[DFT-r2SCAN] monoclinic Tl2ReCl2Br4(110) surface [C2/m, monoclinic], 11.5 Å film (remark: not the ground state): γ_surf = 0.07 J/m2
[BEEF-vdW] rhombohedral Ir-Cu compound Ir3Cu2(10-11) surface [R-3m, rhombohedral], 9.2 Å film (remark: doubtful: it includes the strain energy of another functional's geometry): γ_surf = 2.40 J/m2
[DFT-PBEsol] NbW2Mo2S10 (niobium tungsten molybdenum sulfide), V_S× center (next to 2 Mo and 1 W) in a sheet, 30-atom cell: vertical distance between the top and bottom atoms = 3.243 angstrom, average outward relaxation of the first-neighbor shell around the defect = -0.005 angstrom, maximum atomic displacement in the host lattice = 0.129 angstrom
[SOGGA] tetragonal Ti2MoGe2 (titanium molybdenum germanide) [P4/mbm, tetragonal], (101) surface, 12.3 Å film (remark: doubtful: it includes the strain energy of another functional's geometry): γ_surf = 2.44 J/m2
[DFT-HSE06] rhombohedral Sr-Ni-Al compound SrNiAl2 [R3m, rhombohedral], Ag_Ni center, 25% Ag: density of states N(E) averaged over approximately E_F ± 0.4 eV = 0.455 states/eV per atom
[DFT-r2SCAN] LaMnSbO6 [P312], (11-20) surface, 10.2 Å film: γ_surf = 1.38 J/m2
[DFT-PBEsol] monoclinic CaMo2O6 (calcium molybdenum oxide) [C2/m, monoclinic]: formation energy per atom = -2.22 eV per atom
[r²SCAN-L] tetragonal Pt-Au-Cu compound Pt2AuCu5 [I4/mmm, tetragonal]: density of states N(E) averaged over approximately E_F ± 0.4 eV = 0.403 states/eV per atom
[r²SCAN+D3(BJ)] tetragonal CdIn2SnP4 (cadmium indium tin phosphide) [I-42m, tetragonal]: calculated VBM–CBM gap = 0.89 eV
[DFT-PBEsol] trigonal In-Au-Sn-Bi compound In4Au3SnBi [P3m1, trigonal], Zn_In center (site 4 of 4), 1 in 16: density of states N(E) averaged over approximately E_F ± 0.4 eV = 0.367 states/eV per atom
[DFT (LDA)] monoclinic LaNbO4, Au_Nb center, 1 in 4 (remark: doubtful: it includes the strain energy of another functional's geometry): substitutional energy = 11.32 eV
[r²SCAN+D3(BJ)] La3NOS2 [C2/m], (110) surface, 7.8 Å film: γ_surf = 1.28 J/m2
[DFT-PBEsol] tetragonal CaMn4Ge6 (calcium manganese germanide) [I-42m, tetragonal]: cell length a = 6.326 angstrom, cell parameter along the c axis = 8.705 angstrom, ρ = 6.632 g/cm3, average nearest-neighbor distance = 2.418 angstrom, shortest nearest-neighbor distance = 2.323 angstrom
[DFT-r2SCAN] cubic V-W compound V3W5 [Im-3m, cubic]: density of states N(E) averaged over approximately E_F ± 0.4 eV = 0.625 states/eV per atom
[DFT-r2SCAN] tetragonal Hf5RhSb2 (hafnium rhodium antimonide) [I4/mcm, tetragonal], (100) surface, 10.9 Å film: average nearest-neighbor distance = 2.781 angstrom, film thickness t from the outermost nuclear positions = 9.424 angstrom, shortest nearest-neighbor distance = 2.614 angstrom
[BEEF-vdW] tetragonal La-Y-Ag compound LaY2Ag3 [P4/mmm, tetragonal]: density of states N(E) averaged over approximately E_F ± 0.4 eV = 1.010 states/eV per atom
[SCAN+rVV10] tetragonal LaMn2Al2C (lanthanum manganese aluminum carbide) [P4/mmm, tetragonal], V_Al× center, 24-atom cell (remark: doubtful: the result may owe much to the strain of another method's geometry): density of states N(E) averaged over approximately E_F ± 0.4 eV = 0.542 states/eV per atom, spin polarisation of the electronic states near the Fermi level = 14.14 %, total spin moment per cell = 20.36 μ_B, max. atomic spin moment m_s = 2.971 μ_B
[HSE12+SOC] Ba2MgF6 [P-3m1], (10-10) surface, 19.9 Å film: calculated minimum direct band gap = 7.292 eV
[HSE06+D3] monoclinic WMoS2Te2 [P2/m, monoclinic]: cell length a = 5.736 angstrom, b lattice parameter = 3.310 angstrom, cell parameter along the c axis = 13.34 angstrom, ρ = 7.854 g/cm3, average nearest-neighbor distance = 2.494 angstrom, β (conventional cell) = 90.04 °
[r²SCAN+SOC] MgGa2 [P63/mmc], (0001) surface, 13.6 Å film: E_vac − E_F = 4.67 eV
[r²SCAN+D3(BJ)-ATM] AlB2-type ScB2, N_B center, 1 in 16: substitutional energy = 0.63 eV
[MS1] orthorhombic Mg-Zn-In compound Mg5Zn2In [Fmmm, orthorhombic], Zn_In× center, 32-atom cell: density of states N(E) averaged over approximately E_F ± 0.4 eV = 0.375 states/eV per atom
[HSEsol] trigonal NaLiBe2P2 (sodium lithium beryllium phosphide) [P-3m1, trigonal], (11-20) surface, 3.6 Å film: calculated minimum direct band gap = 2.711 eV
[DFT-HSE06] TiAl3-type VPd3, Fe_V center, 1 in 8 (remark: doubtful: the cell isn't fully relaxed): density of states N(E) averaged over approximately E_F ± 0.4 eV = 0.462 states/eV per atom, spin polarisation of the electronic states near the Fermi level = -3.08 %, total spin moment per cell = 21.53 μ_B, max. atomic spin moment m_s = 3.834 μ_B